## orthorhombic PtRhB2 [F222, orthorhombic]
MS-B86bl results
volume per atom: 13.4 Å^3/atom

## orthorhombic Ta4CuNi2 [Cmmm, orthorhombic]
PBEsol results
vL (polycrystal): 5.025 km/s
polycrystalline transverse sound velocity: 2.777 km/s
elastic Debye temperature θD: 377.7 K

## VS2 [R-3m], on the lattice of TaS2
r2SCAN+rVV10 results
magnetic moment per atom: 0.33 μ_B/atom

## tetragonal Nb4CuSn [I422, tetragonal], on the lattice of Nb4CuGa
SevenNet-0 (machine-learned potential) results
softest optical mode frequency at q = 0 (negative if unstable): 75.51 cm^-1

## O1-NiO2 [P-3m1], +3.6% shear strain between [1-100] and [0001]
HSE06+D3 results
theoretical band gap: 2.63 eV

## tetragonal LaSn2Sb [P4/mmm, tetragonal]
r2SCAN+SOC results
remark: doubtful
Fermi velocity averaged over the Fermi surface: 6.930 10⁵ m/s

## monoclinic Bi3SbSe4Te2 [Cm, monoclinic]
PET-OMAD-S+D3(BJ) (machine-learned potential) results
volume per atom: 27.6 Å^3/atom

## trigonal Li2NaTa3O9 [P-3m1, trigonal]
HISS+SOC results
theoretical band gap: 4.44 eV

## rutile titanium dioxide
mTASK results
theoretical minimum direct band gap: 2.875 eV
expt.: smallest direct gap = 3.2 eV (rutile)

## cubic RhAsTe [P2_13, cubic]
LDA results
remark: doubtful
ε(0): 31.0

## orthorhombic zirconium monogermanide [Cmcm, orthorhombic]
MACE-MPA-0 (machine-learned potential) results
softest optical mode frequency at q = 0 (negative if unstable): 106.9 cm^-1

## rhombohedral In3Al2N4As [R3m, rhombohedral]
PET-OMat-S (machine-learned potential) results
softest optical mode frequency at q = 0 (negative if unstable): 44.55 cm^-1

## hcp indium
vdW-DF-C09 results
softest optical mode frequency at q = 0 (negative if unstable): 29.44 cm^-1

## trigonal SrMgAu2Sn2 [P-3m1, trigonal]
HSE06 results
K0: 61 GPa

## tetragonal Na2SrMgBi2 [P-4m2, tetragonal]
HSE06 results
volume per atom: 34.8 Å^3/atom

## rhombohedral Co2GaBiO6 [R3, rhombohedral]
PBEsol results
remark: not the ground state
volume per atom: 10.5 Å^3/atom

## MgHg2ZnTe4 [R3m]
PBEsol results
elastic stiffness constant C44: 12.06 GPa
νH: 0.344
vL (polycrystal): 3.083 km/s
polycrystalline transverse sound velocity: 1.502 km/s
elastic Debye temperature θD: 157.4 K

## cubic trititanium aluminide [Pm-3m, cubic], on the lattice of Ti3In
r2SCAN results
remark: doubtful
Fermi velocity averaged over the Fermi surface: 1.631 10⁵ m/s

## monoclinic Li4Sr3Sn2N6 [C2/m, monoclinic]
LAK results
remark: doubtful
hole effective mass (harmonic mean over directions): 0.800 m0

## cubic LiAg3HfSe4 [P-43m, cubic]
LDA+U results
elastic stiffness constant C44: 12.39 GPa
νH: 0.326
vL (polycrystal): 3.101 km/s
polycrystalline transverse sound velocity: 1.574 km/s
elastic Debye temperature θD: 181.9 K

## monoclinic Cu2Sc2SO3 [Cm, monoclinic]
PBEsol results
polycrystalline transverse sound velocity: 2.795 km/s
elastic Debye temperature θD: 395.5 K

## hexagonal Ba2PdCuSb2 [P-6m2, hexagonal]
r2SCAN results
volume per atom: 29.8 Å^3/atom

## Y2RuAl [P4/mmm]
r2SCAN results
300 K lattice-scattering resistivity in the basal plane: 18.47 μΩ cm
c-axis resistivity due to electron-phonon scattering at 300 K: 15.88 μΩ cm
λep: 0.318
electron mean free path at 300 K: 9.297 nm

## ZnIn2SnN4 [I-4]
r2SCAN results
remark: doubtful
lattice thermal conductivity (κxx + κyy + κzz)/3 at 300 K: 46.06 W/m-K
lattice thermal conductivity parallel to c (300 K): 42.49 W/m-K
mean phonon thermal conductivity κph at 300 K, excluding phonon-isotope scattering: 50.20 W/m-K